Computed values

Crystal	Case	Theory	Remark	Result
gaseous CHFClI	name: chlorofluoroiodomethane	ωB97M-V//ωB97X-D3(BJ)	-	contribution of iodine 5p atomic orbitals to the molecular orbital that loses an electron on vertical ionization 92 %; contribution of chlorine 3p atomic orbitals to the molecular orbital that loses an electron on vertical ionization 7 %; RMS radius of the vertically ionized orbital 1.6 Å
Ru(0001) with adsorbed CH3C(O)NCH2	-	r2SCAN+rVV10//rev-vdW-DF2	the same calculation in rev-vdW-DF2 missed its lab check	adsorption energy (negative values indicate binding) -3.27 eV; reaction energy of formation from gaseous CH4, NH3, H2O and H2 2.31 eV
hawleyite (CdS)	Ta-for-Cd substitution	DD-RSH-CAM	-	emission FWHM at 300 K for electron capture in charge state +3 0.37 eV
Ir(111), with a quarter layer of O in fcc hollows (2×2), after adsorbing 7.9 Cl per nm²	removal of one surface atom as IrCl3(g), 1.02 nm² cell	RPBE//r2SCAN+rVV10	not checked against measurements; an upper bound	ΔE_removal at the most favorable site found, with any ligands drawn from the surface 0.69 eV
α-cristobalite SiO2(101) with 4.9 single silanols per nm²	surface O atom (bonded to Si, and to Al of the adsorbate; 0.3 Å below the adsorbate-free surface's top heavy atom) beside the adsorbed product of the step O-AlMe(OiPr)* + O3 → O-Al(OiPr)(OOOMe)* (earlier: AlMe2(OiPr) monomer binds at O-H and loses Me as CH4), coverage 0.61 per nm²	HSE06 ΔSCF on r2SCAN+rVV10 geometries	its lab check passed, but had no case like this; the product may have lower forms	O 1s BE (vs. E_vac of the adsorbate-free surface, one-point calibration to experiment) 537.11 eV; ΔBE(O 1s) vs. the substrate peak -0.84 eV
gaseous WOBr	name: bromooxotungsten	B2GP-PLYP-D3(BJ)//ωB97X-D3(BJ)	not checked against measurements; a ground state's spin is unsure	adiabatic electron affinity (AEA) 1.87 eV; anion VDE 1.98 eV
InGaZnO4 quenched into the amorphous state at 270 K ps⁻¹	O atom (bonded to 1 In, 1 Ga and 1 Zn; 3.04 Å from the defect) at an O vacancy (charge 0; the missing O was bonded to 2 In and 1 Ga; nearest metals In at 1.7 Å, In at 1.8 Å, Ga at 2.4 Å, Ga at 3.5 Å and In at 3.7 Å)	LAK on r2SCAN geometries	such values missed their lab check; a learned potential made the glass; includes a lasting rearrangement of the glass	oxygen-17 quadrupolar coupling C_Q 4.15 MHz
clean W(110)	reaction CH3S* → CH3* + S* at a full inhibitor layer of methanethiol (bound by MeSH → CH3S* + ½ H2; 8.1 per nm²), slab cell with a surface area of 1.48 nm²	r2SCAN+rVV10	other bonds change too	q_Bader of the reacting W atom at the transition state 0.31 e; q_Bader of the reacting C atom at the transition state -0.23 e; q_Bader of the reacting S atom at the transition state -0.67 e